At the DFT (r2SCAN) level, Ru2 Zr1 in Fd3̄m shows a magnetization M of 0.0 Bohr magnetons per atom.

According to DFT (r2SCAN), Cs2Mg3NpF12 in R-3m has a magnetization M of 0.0 Bohr magnetons per atom.